Calculated properties

reduced-density amorphous InGaZnO₄ (ρ = 5.24 g cm⁻³), Zn atom (bonded to 5 O; to 4 O without the defect; 2.76 Å from the defect) at an O vacancy (charge +2; the missing O was bonded to 1 In, 1 Ga and 1 Zn; nearest metals In at 1.8 Å, Zn at 2.1 Å, Ga at 2.5 Å, Zn at 2.8 Å and Zn at 3.1 Å)
functional: r²SCAN
remark: not checked against measurements; a learned potential made the glass; includes a lasting rearrangement of the glass; without the cell's charged background, about 0.2 eV higher per unit of positive charge; with the core hole its sign may differ
initial-state Zn 1s binding-energy shift (relative to its element's mean in the defect-free film): 0.28 eV
initial-state Zn 1s binding-energy shift (relative to the same atom without the defect): 0.34 eV